Computed values

diamond cubic Si [Fd-3m], C on Si's site next to interstitial Co, net spin 2 μB at charge +1 and 1 μB at charge 0 / HSE06 (remark: the pair isn't bound at some charges) / transition level ε(+1/0) measured from the VBM: 0.55 eV / transition level ε(+1/0) measured down from the CBM: 0.59 eV
GaN, Ga_i–B_Ga complex, in its lowest form at each charge / DD-r2SCAN (remark: not checked against measurements) / transition level ε(+1/0) measured from the VBM: 3.25 eV / pressure coefficient of the (+1/0) transition level relative to the valence band maximum: 10 meV/GPa / pressure coefficient of the energy separation from the (+1/0) level up to the CBM: 28 meV/GPa
rutile GeO2 [No. 136], Zn_Ge defect, net spin 3 μB at charge +1 and 2 μB at charge 0 / HISS (remark: this method missed its lab check) / transition level ε(+1/0) measured from the VBM: 0.33 eV / transition level ε(+1/0) measured down from the CBM: 4.71 eV
tellurobismuthite (Bi2Te3), Ru_i defect / DD-RSH-CAM (remark: a lower state may be missing; spin-orbit coupling matters here, and is left out; less sure for a partly filled d or f shell; this method missed its lab check) / transition level ε(+1/0) measured from the VBM: 0.61 eV / transition level ε(+1/0) measured down from the CBM: 0.08 eV
BiSbTe3 [No. 10], Cu_i defect, an ordered alloy / r2SCAN+rVV10 with HSE06 band edges + a hydrogenic model with r2SCAN's band mass (remark: an unsure finite-size correction; a lower state may be missing; spin-orbit coupling matters here, and is left out; less sure for a partly filled d or f shell; this method missed its lab check) / transition level ε(+1/0) measured from the VBM: 0.60 eV / transition level ε(+1/0) measured down from the CBM: 0.00 eV
O3PbZr [No. 55], Sn_Pb defect, on the 4g site with 4 O neighbours at a mean 2.50 Å / DD-RSH-CAM / transition level ε(0/-4) measured from the VBM: 3.97 eV / transition level ε(0/-4) measured down from the CBM: 0.45 eV
zinc-blende GaP [F-43m], Co on Ga's site, net spin 2 μB at charge 0 and 3 μB at charge -1 / HSE06 (remark: depends on the cell's size) / transition level ε(0/-1) measured from the VBM: 0.16 eV / transition level ε(0/-1) measured down from the CBM: 2.10 eV [expt.: GaP (F-43m): defect level below the conduction band 0.33 eV (for Co, acceptor, one of two levels); GaP (zincblende, F-43m): defect level above the valence band 0.41 eV (for Co, acceptor)]
W atom dissolved interstitially in amorphous Ta3N5, mean over cells' lowest sites / PBEsol on r2SCAN geometries (remark: not checked against measurements; a learned potential made the glass; charge or spin leaves the guest in some cells; an electronic state is unsure; this method may prefer other sites; a charge between them is left out, as it didn't stay on the guest) / transition level ε(+6/+4) measured from the VBM: 1.01 eV
sphalerite (SZn), Ag_Zn defect, net spin 2 μB at charge +1 and 1 μB at charge 0 / HSE06 / transition level ε(+1/0) measured from the VBM: 0.03 eV / transition level ε(+1/0) measured down from the CBM: 3.34 eV
α-quartz SiO2 [P3221], C on O's site next to interstitial Cu, net spin 1 μB at charge +2 and 2 μB at charge +1 / HISS (remark: may be a broken-symmetry spin state; the spin is unsure; this method missed its lab check) / transition level ε(+2/+1) measured from the VBM: 1.60 eV / transition level ε(+2/+1) measured down from the CBM: 7.37 eV
2H-MoTe2, Gd_Mo defect / DD-RSH-CAM (remark: a charge may not be stable; this method missed its lab check; 4f levels left out) / transition level ε(-2/-3) measured from the VBM: 1.06 eV / transition level ε(-2/-3) measured down from the CBM: 0.08 eV
rhombohedral LiNbO3 [No. 161], Bi_Li defect / G0W0@r2SCAN + r2SCAN relaxation energies (remark: spin-orbit coupling matters here, and is left out; an unsure finite-size correction; the host's gap is unsure; not converged with the cell's size; not checked against measurements) / transition level ε(+4/+2) measured from the VBM: 1.87 eV
AlGa3P4 [No. 215], C_Al defect, an ordered alloy / DD-RSH-CAM (remark: this method missed its lab check) / transition level ε(+1/-1) measured from the VBM: 1.66 eV / transition level ε(+1/-1) measured down from the CBM: 0.72 eV
β-F3Y, C_Y defect / r2SCAN with HSE06 band edges (remark: an unsure finite-size correction; the host's gap may be too narrow; this method missed its lab check) / transition level ε(-2/-3) measured from the VBM: 6.96 eV / transition level ε(-2/-3) measured down from the CBM: 3.30 eV / transition level ε(-3/-4) measured from the VBM: 8.22 eV / transition level ε(-3/-4) measured down from the CBM: 2.04 eV / transition level ε(-4/-5) measured from the VBM: 8.59 eV / transition level ε(-4/-5) measured down from the CBM: 1.66 eV
monoclinic ZrO2 [P21/c], Cu on Zr's site, net spin 1 μB at charge -2 and 0 μB at charge -3 / HISS (remark: this method missed its lab check) / transition level ε(-2/-3) measured from the VBM: 4.76 eV / transition level ε(-2/-3) measured down from the CBM: 1.38 eV
Bi3SbTe6 [R-3m], interstitial Cu, an ordered alloy / r2SCAN+rVV10 with HSE06 band edges + a hydrogenic model with r2SCAN's band mass (remark: a lower state may be missing; spin-orbit coupling matters here, and is left out; less sure for a partly filled d or f shell; this method missed its lab check) / transition level ε(+1/0) measured from the VBM: 0.70 eV / transition level ε(+1/0) measured down from the CBM: 0.00 eV